GaPtScY (space group Amm2, no. 38) by HSE06 -> calculated band gap 0.00 eV
AsB2Sb (space group R3m, no. 160) by MACE-MPA-0 (machine-learned potential) (remark: without LO-TO splitting) -> highest zone-center phonon 512 cm⁻¹